Calculated properties

tantalum carbide (TaC) (Fm3̄m), bound I–vacancy pair, with the vacancy on the Ta site,, I next to 6 C
functional: r2SCAN
remark: rough, from a coarse k-mesh
relaxation volume: 5.3 Å³